DFT results

According to r2SCAN meta-GGA, Zr3Co3Zn2Hg in Amm2 (-4.5% biaxial strain in the (001) plane) has a magnetic moment per atom of 0.22 μ_B/atom.
According to DFT (PBEsol), Sc3CoCd in P63/mmc has a formation enthalpy of -0.22 eV/atom.
According to r²SCAN+rVV10, Ge2SSe in Pmn21 (+0.8% biaxial strain parallel to (010)) has a longest S bond length in the first coordination shell of 2.459 Å.
At the r2SCAN meta-GGA level, LiFeS2 in I-42d shows a magnetic moment per atom of 0.00 μ_B/atom.
At the DD-PBE0 level, Sr2YSbO6 in P21/c (at 8 GPa) shows a theoretical band gap of 6.98 eV.
According to SevenNet-0 (machine-learned potential), CuTlTe2 in I-42d has an elastic stiffness constant C44 of 12.29 GPa, a Poisson's ratio (Voigt–Reuss–Hill average) of 0.409, a longitudinal sound velocity vl (polycrystalline) of 2.964 km s⁻¹, a transverse sound velocity vt of the polycrystalline aggregate of 1.164 km s⁻¹ and an elastic Debye temperature θD of 123.3 K.
At the DFT (PBEsol) level, Ba3ScBi2O9 in P-3m1 shows a mean atomic volume of 15.2 Å³ per atom.
According to DFT (PBEsol), RbKPb2As2 in P3m1 has a mean atomic volume of 33.5 Å³ per atom.
According to WC, TlIn4I5 in R-3m has an elastic stiffness constant C33 of 24.76 GPa, an elastic stiffness constant C44 of 18.35 GPa, a Poisson's ratio (Voigt–Reuss–Hill average) of 0.341, a longitudinal sound velocity vl (polycrystalline) of 2.425 km s⁻¹, a transverse sound velocity vt of the polycrystalline aggregate of 1.190 km s⁻¹ and an elastic Debye temperature θD of 117.0 K.
According to PET-OMAD-S (machine-learned potential), RhAgCu2 in Pmm2 has a K0 of 168 GPa.
According to PET-OMAD-S (machine-learned potential), Y6As2Sb3Bi in C2/m has a K0 of 65 GPa.
According to BEEF-vdW, triple perovskite Ba3NiNb2O9 (remark: doubtful: it includes the strain energy of another functional's geometry) has a formation enthalpy of -2.73 eV/atom.
According to PET-OMat-S (machine-learned potential), Cu2GaBSe4 in Ama2 has a lowest Γ-point phonon frequency excluding acoustic modes (imaginary reported as negative) of 48.06 1/cm.
According to r2SCAN meta-GGA, In5PAs3Sb in Imm2 has a formation enthalpy of -0.34 eV/atom.
According to r²SCAN+D3(BJ), ZrSe3 in P21/m (+1.6% uniaxial strain along [001]) has a strain energy of 0.677 meV/atom and a stress along the uniaxial loading direction (positive for tension) of 0.607 GPa.
According to r²SCAN+D3(BJ), C4H4O2 in P-1 (at 1 GPa) (remark: doubtful) has an orientationally averaged effective hole mass (harmonic average) of 2.817 m_0.
According to DFT (PBEsol), CaMg2S3 in C2/c has a formation enthalpy of -1.71 eV/atom.
According to HSE06 hybrid DFT, V3Re3Sb2 in R32 (remark: doubtful: it includes the strain energy of another functional's geometry) has a formation enthalpy of -0.02 eV/atom.
According to HSE06 hybrid DFT, Hf2RuNiBi2 in I-42d has a theoretical lowest direct bandgap of 0.970 eV, a Voigt–Reuss–Hill shear modulus of 65.54 GPa, a polycrystalline Young's modulus (Hill) of 169.1 GPa, an elastic stiffness constant C11 of 229.5 GPa, an elastic stiffness constant C12 of 86.05 GPa and an elastic stiffness constant C13 of 86.81 GPa.
At the r²SCAN+D3(BJ) level, Hf2ReS3Se3 in Cm shows a density of states N(E) averaged over approximately EF ± 0.2 eV of 0.169 states/eV per atom.
According to DFT (PBEsol), RuPtAg2Al4 in P4mm has a lowest Γ-point phonon frequency excluding acoustic modes (imaginary reported as negative) of 60.07 1/cm.
At the DFT-LDA level, Fe2Ir2Co2GaSi in P-4m2 shows a lowest Γ-point phonon frequency excluding acoustic modes (imaginary reported as negative) of 89.45 1/cm.
At the LDA (VWN) level, Sc2TiAs3 in I4/mmm shows a theoretical band gap of 0.00 eV.
According to HSE06+D3, SiCl3At in Pmn21 (with the lattice vectors of SiBr3At) has a theoretical band gap of 4.78 eV.
According to r2SCAN meta-GGA, BaTi2AlO6 in Cm (uniaxial [001] strain of +1%) has a mean atomic volume of 11.2 Å³ per atom.
At the DFT-LDA level, Rb2LiNiF6 in Fm-3m (FM) shows a mean atomic volume of 12.4 Å³ per atom.
At the DFT-LDA level, CoNiAgCu in Pmm2 (+1% uniaxial strain along [001], other dimensions held) shows an element-resolved orbital moment for the most magnetic element of 0.114 Bohr magnetons, a strain energy of 1.031 meV/atom and a stress along the uniaxial loading direction (positive for tension) of 2.734 GPa.
At the HSE06 hybrid DFT level, Sr2LaFe3O9 in P-3m1 shows a magnetic moment per atom of 0.87 μ_B/atom.
According to vdW-DF-C09, LaMnRuP2 in F222 has a theoretical band gap of 0.00 eV.
At the HSE03 level, Mn3SnGe2 in P6/mmm shows a magnetic moment per atom of 1.40 μ_B/atom.
At the r2SCAN meta-GGA level, RbAgSiH6 in P312 (remark: without LO-TO splitting) shows a top zone-centre optical mode of 1769 1/cm.
According to PBEsol+DMFT, Pb2Cr3As2O2 in I-4m2 (-1% biaxial strain parallel to (001)) has a largest lasting magnetic moment of any d shell in the paramagnetic regime of 3.683 Bohr magnetons and a maximum instantaneous local moment of a d shell of 3.784 Bohr magnetons.